First-principles data

orthorhombic V2P (divanadium phosphide) (space group Amm2, #38) by r²SCAN -> shear modulus G 99 GPa, Young modulus 259 GPa